According to DFT (r2SCAN), Hf3GaO (#63) has a ρ of 12.71 g cm⁻³, a decomposition energy ΔE_d (compound minus competing phases) of 55 meV per atom, a cohesive energy per atom of 6.32 eV per atom and a DOS at E_F of 0.44 per eV per atom.
According to DFT (r2SCAN), Ba2Pt (#166) has a ρ of 5.65 g cm⁻³, a decomposition energy ΔE_d (compound minus competing phases) of -38 meV per atom, a cohesive energy per atom of 3.97 eV per atom and a DOS at E_F of 0.46 per eV per atom.
According to DFT (r2SCAN), Sc6Fe2Tl (Immm) has a ρ of 5.14 g cm⁻³, a decomposition energy ΔE_d (compound minus competing phases) of 45 meV per atom, a cohesive energy per atom of 4.09 eV per atom and a DOS at E_F of 0.70 per eV per atom.
At the DFT (r2SCAN) level, La2Al3Sn (#191) shows a ρ of 5.03 g cm⁻³, a decomposition energy ΔE_d (compound minus competing phases) of 1 meV per atom, a cohesive energy per atom of 4.28 eV per atom and a DOS at E_F of 0.42 per eV per atom.
At the r2SCAN+D4 level, PtRhTe3 (R-3m) shows a ρ of 9.51 g cm⁻³, a decomposition energy ΔE_d (compound minus competing phases) of 104 meV per atom and a DOS at E_F of 0.30 per eV per atom.
According to DFT (r2SCAN), Ca3GeN (Pm-3m) has a ρ of 3.11 g cm⁻³, a decomposition energy ΔE_d (compound minus competing phases) of -4 meV per atom and a DOS at E_F of 0.59 per eV per atom.
At the DFT (r2SCAN) level, ErWC2 (#62) shows a ρ of 12.25 g cm⁻³, a decomposition energy ΔE_d (compound minus competing phases) of -5 meV per atom and a DOS at E_F of 0.28 per eV per atom.
At the DFT (r2SCAN) level, MgBeTe2 (I-42d) shows a ρ of 4.31 g cm⁻³, a decomposition energy ΔE_d (compound minus competing phases) of 38 meV per atom and a cohesive energy per atom of 3.24 eV per atom.
At the DFT (r2SCAN) level, Fe4GaAl3 (I4/mmm) shows a ρ of 6.08 g cm⁻³, a decomposition energy ΔE_d (compound minus competing phases) of 68 meV per atom, a cohesive energy per atom of 4.19 eV per atom and a DOS at E_F of 0.45 per eV per atom.
At the DFT (r2SCAN) level, Ce3Pt4 (R-3) shows a ρ of 12.83 g cm⁻³, a decomposition energy ΔE_d (compound minus competing phases) of 4 meV per atom, a cohesive energy per atom of 6.13 eV per atom and a DOS at E_F of 1.30 per eV per atom.
According to r2SCAN+U, Ca2TaMoO6 (#11) has a ρ of 6.14 g cm⁻³ and a decomposition energy ΔE_d (compound minus competing phases) of -13 meV per atom.
According to DFT (r2SCAN), ZnGa2SiAs4 (#82) has a ρ of 5.00 g cm⁻³, a decomposition energy ΔE_d (compound minus competing phases) of 10 meV per atom and a cohesive energy per atom of 3.27 eV per atom.
According to DFT (r2SCAN), ScSi2 (Cmmm) has a ρ of 3.31 g cm⁻³, a decomposition energy ΔE_d (compound minus competing phases) of 128 meV per atom, a cohesive energy per atom of 4.91 eV per atom and a DOS at E_F of 0.31 per eV per atom.
At the DFT (r2SCAN) level, MgZn4Te5 (P3m1) shows a ρ of 5.19 g cm⁻³, a decomposition energy ΔE_d (compound minus competing phases) of 17 meV per atom and a cohesive energy per atom of 2.54 eV per atom.
According to DFT (r2SCAN), GaSiTe (#166) has a ρ of 4.53 g cm⁻³, a decomposition energy ΔE_d (compound minus competing phases) of 28 meV per atom and a cohesive energy per atom of 3.53 eV per atom.
At the DFT (r2SCAN) level, LaRhSe3 (Pnma) shows a ρ of 7.13 g cm⁻³, a decomposition energy ΔE_d (compound minus competing phases) of 4 meV per atom and a cohesive energy per atom of 4.82 eV per atom.
At the r2SCAN+rVV10 level, ordered HgSe0.75S0.25 (#31) shows a ρ of 7.91 g cm⁻³, a decomposition energy ΔE_d (compound minus competing phases) of 34 meV per atom, a cohesive energy per atom of 1.99 eV per atom and a DOS at E_F of 0.01 per eV per atom.
According to DFT (r2SCAN), Er2CuCd (#225) has a ρ of 9.42 g cm⁻³, a decomposition energy ΔE_d (compound minus competing phases) of 64 meV per atom and a DOS at E_F of 0.71 per eV per atom.
At the r2SCAN+U+rVV10 level, LiCuO (#139) shows a ρ of 4.30 g cm⁻³ and a decomposition energy ΔE_d (compound minus competing phases) of -19 meV per atom.
According to DFT (r2SCAN), Sc5Ag3 (P4/mmm) has a ρ of 5.37 g cm⁻³, a decomposition energy ΔE_d (compound minus competing phases) of 25 meV per atom, a cohesive energy per atom of 3.78 eV per atom and a DOS at E_F of 0.68 per eV per atom.
At the r2SCAN+U level, Mg4MnTiO8 (#10) shows a ρ of 3.67 g cm⁻³ and a decomposition energy ΔE_d (compound minus competing phases) of 335 meV per atom.
According to DFT (r2SCAN), AuCu3-type ScIn3 has a ρ of 7.14 g cm⁻³, a decomposition energy ΔE_d (compound minus competing phases) of -18 meV per atom, a cohesive energy per atom of 3.20 eV per atom and a DOS at E_F of 0.52 per eV per atom.
At the DFT (r2SCAN) level, La2Au (#62) shows a ρ of 8.58 g cm⁻³, a decomposition energy ΔE_d (compound minus competing phases) of -13 meV per atom, a cohesive energy per atom of 4.39 eV per atom and a DOS at E_F of 0.89 per eV per atom.
According to DFT (r2SCAN), Sc2OsAu (Fm-3m) has a ρ of 11.20 g cm⁻³, a decomposition energy ΔE_d (compound minus competing phases) of 98 meV per atom, a cohesive energy per atom of 5.53 eV per atom and a DOS at E_F of 0.56 per eV per atom.
According to DFT (r2SCAN), Mo6Fe6C (Fd-3m) has a ρ of 9.13 g cm⁻³, a decomposition energy ΔE_d (compound minus competing phases) of 68 meV per atom, a cohesive energy per atom of 5.30 eV per atom and a DOS at E_F of 0.72 per eV per atom.
At the DFT (r2SCAN) level, La6In11NbO28 (#5) shows a ρ of 6.32 g cm⁻³, a decomposition energy ΔE_d (compound minus competing phases) of 122 meV per atom and a cohesive energy per atom of 5.41 eV per atom.
According to DFT (r2SCAN), Ba3Ru2O9 (#167) has a ρ of 6.26 g cm⁻³, a decomposition energy ΔE_d (compound minus competing phases) of -18 meV per atom and a cohesive energy per atom of 5.20 eV per atom.
At the DFT (r2SCAN) level, Fe4Pt5 (#139) shows a ρ of 15.57 g cm⁻³, a decomposition energy ΔE_d (compound minus competing phases) of 82 meV per atom, a cohesive energy per atom of 5.46 eV per atom and a DOS at E_F of 0.76 per eV per atom.
According to DFT (r2SCAN), La3Sn4 (Cmcm) has a ρ of 6.75 g cm⁻³, a decomposition energy ΔE_d (compound minus competing phases) of -1 meV per atom, a cohesive energy per atom of 4.41 eV per atom and a DOS at E_F of 0.40 per eV per atom.
According to DFT (r2SCAN), TiGe2O6 (#136) has a ρ of 5.50 g cm⁻³, a decomposition energy ΔE_d (compound minus competing phases) of 34 meV per atom and a cohesive energy per atom of 5.56 eV per atom.
At the DFT (r2SCAN) level, La2SnO (#63) shows a ρ of 6.18 g cm⁻³, a decomposition energy ΔE_d (compound minus competing phases) of 16 meV per atom, a cohesive energy per atom of 5.56 eV per atom and a DOS at E_F of 0.09 per eV per atom.
According to DFT (r2SCAN), CuZn2GaTe4 (#121) has a ρ of 5.76 g cm⁻³, a decomposition energy ΔE_d (compound minus competing phases) of 5 meV per atom and a cohesive energy per atom of 2.79 eV per atom.